Rh4Ni3 (Cm) by PBEsol => calculated band gap 0.00 eV
In2 La1 Pt1 (Cmcm), using the Mg$_2$LaPt cell parameters by HSE06 => calculated band gap 0.00 eV